{"compound": "complex of one arsenic vacancy and 2 fluorine atoms near the interface of Al₂O₃ on the cation-terminated In₀.₅Ga₀.₅As(001) surface", "system": "2.0 Å into the In₀.₅Ga₀.₅As from interface 1, its upper cation-terminated (001) face against Al₂O₃", "method": "HSE06 hybrid DFT", "remark": "one site in one model; this method missed its lab check", "isotropic HFCC (115In) of the atom with the largest spin population, charge state 0 [MHz]": 4070.7}
{"compound": "intermediate of the gas-phase silylation Rh(EtCp)(cod) + SiH4 → Rh(SiH3)(cod) + EtCpH", "system": "singlet, whose only reacting bonds are the old Rh-C and the new Rh-Si; EtCpH: 1-ethylcyclopentadiene, cod: 1,5-cyclooctadiene", "method": "ωB97X-D3(BJ)", "ΔS with respect to the free reactants at 298 K and 1 bar [J/(mol K)]": -134.3, "r_Rh–H (extra reactant–reactant bond) [angstrom]": 1.55, "bond order (Mayer) of the additional Rh···H bonding interaction between the reactants": 0.72, "Hirshfeld fragment charge (first reactant) [e]": 0.20}
{"compound": "SiH₂Cl adsorbed on Si-terminated MnP-structured RhSi(011) (b < a < c) precovered with 10.1 F nm⁻²", "system": "simulation cell of 1.58 nm² in the surface plane", "method": "rev-vdW-DF2", "remark": "the surface itself rearranges; an adsorbed state may be short-lived; the layer has a lower arrangement that the search missed; may include a further rebuilding of the surface", "total net Bader charge summed over the adsorbate atoms [e]": 0.49, "work function change upon adsorption, ΔΦ [eV]": -0.20, "harmonic ν_max of the adsorbate [1/cm]": 2010}
{"compound": "α-cristobalite SiO₂(101) surface with 4.9 single silanol groups per nm²", "system": "gain peak (mostly the antisymmetric N-C stretch of CH3 bonded to N; the higher in wavenumber of 2 such) in the infrared difference spectrum (after less before, reacting groups only, field normal to the surface, 20 cm-1 line width) of the step O-H* + HfCp(NMe2)3 → O-Hf(NMe2)3* + CpH, lateral cell size 1.6 nm²", "method": "r2SCAN+rVV10", "remark": "such values missed their lab check in r2SCAN+rVV10; the product may have lower forms", "harmonic frequency ω [1/cm]": 1167}
{"compound": "GaN (hexagonal, P63mc) with 6.25% As occupancy on the N site (2.7×10²¹ cm⁻³)", "system": "regularly spaced neutral dopants, constrained to the pristine r2SCAN cell", "method": "r2SCAN meta-GGA", "remark": "not checked against measurements", "mean Δa/a_0 (free cell) [%]": 1.635, "lattice strain Δc/c₀ at zero stress [%]": 1.772, "strain normal to the c axis if the cell were allowed to relax [%]": 1.566, "linear lattice strain per unit dopant concentration [Å³]": 5.95, "theoretical band gap change due to dopant-induced lattice strain alone [eV]": -0.336}
{"compound": "wurtzite AlN", "space_group": "P63mc", "system": "Ca on Al's site next to Ca on Al's site, charge 0, spin 1, about C1 symmetry, nucleus: Ca with 5 N at 2.16 to 2.70 Å, part of the defect, 2.27 Å from the atom with the most spin", "method": "HSE06 hybrid DFT", "remark": "the isotropic part lacks core polarization", "smallest principal ⁴³Ca hyperfine interaction constant by absolute value [MHz]": -0.74, "intermediate-magnitude principal value of the ⁴³Ca hyperfine tensor [MHz]": -2.19, "⁴³Ca principal hyperfine constant A_3 (largest in magnitude) [MHz]": -14.5}
{"compound": "Co-for-Ru substitution at the CSL interface of RuAl(110) and WC-type TaN(0001) (Ta-terminated)", "system": "one solute atom per 1.51 nm², with TaN strained 1.6% and -0.5% to fit a 6:10 surface-cell match at 24.7° rotation", "method": "r2SCAN meta-GGA", "remark": "not checked against measurements; an idealized interface, with no sites tried inside the TaN; its electronic state is unsure; the host has moments that may be an artifact; the conductor would break within itself first", "ΔE_FS of a substitutional solute, bulk RuAl site to RuAl fracture surface (negative if bound) [eV]": -0.31}
{"compound": "Nb (110) surface, no adsorbates", "system": "lateral cell area of 0.92 nm²", "method": "RPBE//r2SCAN+rVV10", "work function [eV]": 4.38}
{"compound": "monoclinic ZrO₂", "system": "Mg-Hf pair (Mg(Zr)–Hf(Zr)), charge -1, spin 1/2, about C1 symmetry, nucleus: Zr with 7 O at 2.03 to 2.25 Å, 2.2 Å from the atom with the most spin", "method": "r2SCAN on HSE06 geometries", "remark": "this charge is never the stable one; the isotropic part is numerically unsure by about 3 MHz; the isotropic part lacks core polarization; in a test radical the isotropic part was over 25% off the all-electron value", "a_iso(⁹¹Zr) [MHz]": 10.8}
{"compound": "CoSi₂(111) with Si–Co–Si trilayer termination and 16.4 Br atoms nm⁻² adsorbed on the initially clean surface", "system": "removal of one surface atom as CoBr3(g), lateral cell area of 1.10 nm²", "method": "rev-vdW-DF2//r2SCAN+rVV10", "remark": "not checked against measurements; a rebuilt layer, which a real surface needn't reach; an upper bound; its electronic state is in doubt; r2SCAN+rVV10's magnetism here may be an artefact", "ΔE_removal at the most favorable site found, with any ligands drawn from the surface [eV]": 5.21}
{"compound": "4H-SiC", "space_group": "P6₃mc", "system": "Si-Mg pair (Si(C)–Mg(Si)), 4H polytype, charge +1, spin 1/2, on the hexagonal site of Si and the quasi-cubic site of C, about Cs symmetry, nucleus: Mg with 6 C at 1.97 to 2.59 Å and 5 Si at 2.32 to 2.54 Å, part of the defect, 2.46 Å from the atom with the most spin", "method": "PBEsol on HSE06 geometries", "remark": "this charge is never the stable one", "²⁵Mg nuclear quadrupole coupling constant [MHz]": -9.91, "N↑ − N↓ in the atom's Voronoi cell [electrons]": 0.005}
{"compound": "amorphous In-Ga-Zn-O (In:Ga:Zn = 2:3:1)", "system": "In atom (with a share of the trapped electrons; neighbours O at 2.12, 2.19, 2.32 and 2.59 Å; nearest metal Ga at 2.76 Å; 2.91 Å from the defect) at interstitial H (charge -1; as a hydroxyl; nearest metals In at 2.6 Å, In at 2.7 Å, In at 2.7 Å, In at 2.8 Å and In at 2.9 Å)", "method": "r2SCAN meta-GGA", "remark": "a learned potential made the glass; it may ionize in a larger cell; metals trap two of the electrons, and in HSE06 such forms are almost never as stable as charge +1; includes a lasting rearrangement of the glass", "n_s(defect) − n_s(no defect) within the same atom's sphere": 0.25}
{"compound": "single Ag atom adsorbed at an A-type, square-microfaceted step of Ru(0001)", "method": "transition-state theory on r2SCAN+rVV10 with PBEsol's prefactor", "remark": "this method missed its lab check on barriers; the program warned about an electronic state; the slab's magnetism may be an artefact", "step-edge diffusion hop rate per path along the lower side of the step at 25 °C [s⁻¹]": 3.1e+07, "step-edge diffusion hop rate per path along the lower side of the step at 100 °C [s⁻¹]": 3.1e+08, "step-edge diffusion hop rate per path along the lower side of the step at 250 °C [s⁻¹]": 4.2e+09, "step-edge diffusion hop rate per path along the lower side of the step at 400 °C [s⁻¹]": 1.8e+10}
{"compound": "zinc-blende CdS", "space_group": "F4̄3m", "system": "Bi substitutional on S (Bi(S))", "method": "r2SCAN with HSE06 band edges", "remark": "spin-orbit coupling matters here, and is left out; a charge may not be stable; an unsure finite-size correction; this method missed its lab check", "transition level ε(+3/+5) measured from the VBM [eV]": 0.01, "transition level ε(+3/+5) measured down from the CBM [eV]": 2.10, "transition level ε(+2/+3) measured from the VBM [eV]": 0.29, "transition level ε(+2/+3) measured down from the CBM [eV]": 1.82}
{"compound": "Si-site S at the commensurate MoSi₂(110)/TaN(0001) heterointerface, with tetragonal MoSi₂ and N-terminated TaN of WC type", "system": "on the most open Si position, 1 solute per 0.71 nm², 4:9 surface-cell ratio, 0.1° in-plane rotation, TaN under 2.8% and 2.5% strain", "method": "r2SCAN meta-GGA", "remark": "not checked against measurements; an idealized interface, with no sites tried inside the TaN", "segregation energy relative to a substitutional site in bulk MoSi₂ (negative = favorable segregation) [eV]": -1.37}
{"compound": "reaction Ti(N(CH3)2)2Cl2* → Ti(CH3NCH2)(N(CH3)2)Cl2* + H* on Al-terminated γ-TiAl(110) precovered with 5.8 C2H5 per nm²", "system": "simulation cell of 1.37 nm² in the surface plane", "method": "rev-vdW-DF2", "remark": "the surface itself rearranges; may include a further rebuilding of the surface", "d(C–H) at the transition state for the bond being cleaved [angstrom]": 1.95, "magnitude of the imaginary frequency at the transition state in the rigid-slab approximation [1/cm]": 382, "total net Bader charge of the adsorbed species in the TS geometry [e]": -0.31, "zero-point energy correction to the forward activation energy [eV]": -0.17}
{"compound": "C-type Sc₂O₃", "system": "vacancy-F pair (v(O)–F(O)), net charge -3 e", "method": "r2SCAN meta-GGA", "remark": "leaves out electrons in basins with no nucleus", "q_Bader(O) for one atom 3.0 Å from the defect center [e]": -1.39, "q_Bader(O) for one atom 3.2 Å from the defect center [e]": -1.40, "avg. Bader charge (2 O sites, 3.3 Å from defect center) [e]": -1.40, "q_Bader(Sc) for one atom 3.6 Å from the defect center [e]": 1.84, "q_Bader(Sc) for one atom 3.7 Å from the defect center [e]": 1.69, "q_Bader(O) for one atom 3.8 Å from the defect center [e]": -1.39}
{"compound": "monoclinic HfO₂", "system": "W-Si pair (W(Hf)–Si(Hf)), net spin moment: 1 μB for charge +1, 2 μB for charge 0, metastable defect configuration for charge 0", "method": "DD-r2SCAN", "mass-weighted structural difference ΔQ = (Σ m_i ΔR_i²)^½ between charge states +1 and 0 [amu^½ Å]": 1.81, "maximum atomic displacement between charge states +1 and 0 [angstrom]": 0.16}
{"compound": "Al(C₂H₅)I* → AlI* + C₂H₅* on the Al/Cu-terminated η2-CuAl(001) surface, indexed with b < c < a", "method": "harmonic transition-state theory on RPBE//rev-vdW-DF2", "log10(k_f/s⁻¹) at 200 °C": 4.4, "log10(k_f/s⁻¹) at 300 °C": 5.7, "log10(k_f/s⁻¹) at 400 °C": 6.7, "log₁₀(k_−1/s⁻¹), reverse step, per site with θ = 1 for each reacting adsorbate, T = 300 °C": 5.8}
{"compound": "hexagonal Zr", "space_group": "P6₃/mmc", "system": "Pd solute", "method": "PBEsol on r2SCAN geometries", "remark": "the same calculation in r2SCAN missed its lab check on differences between solutes", "activation energy for vacancy-mediated diffusion at equilibrium, referenced to the most stable site [eV]": 2.93}
{"compound": "bilayer of HfSSe (S-Hf-Se from the bottom) on HfSSe (Se-Hf-S from the bottom) midway between AcB CbA and AcB AcB stacking", "system": "stacking order: bottom → top, anions: uppercase", "method": "rev-vdW-DF2", "remark": "not checked against measurements; sensitive to the choice of valence shells", "ΔE vs. AcB CbA stacking [meV per unit cell]": -0.13, "interlayer spacing d (between the facing atomic planes) [angstrom]": 3.106}
{"compound": "the reaction Zn(acac)* → Zn* + acac* on Pt(111)", "system": "acac: acetylacetonate", "method": "optB88-vdW//rev-vdW-DF2", "remark": "the same calculation in rev-vdW-DF2 missed its lab check", "barrier height from the adsorbed reactant to the transition state [eV]": 1.06}
{"compound": "diffusion of the interstitial B along the Σ5 (310)[001] symmetric tilt grain boundary in CsCl-type RhAl", "method": "RPBE", "remark": "not checked against measurements", "point-defect segregation energy from bulk RhAl (negative if exothermic) [eV]": -4.00}
{"compound": "NH₂O⁻-induced splitting of Si(GeH₃)₃-GeH₃ (SiGe model cluster) at its Si–Ge bond under aqueous conditions", "system": "with 3 extra explicit water molecules and 1 M etchant, via an associative route", "method": "ωB97M-V/SMD//B3LYP-D4", "remark": "this method missed its lab check; no saddle was found, so a constrained structure stands in for it", "ΔG_TS2 relative to the free reactants (Si-Ge breaking, T = 25 °C) [kJ/mol]": 31.3}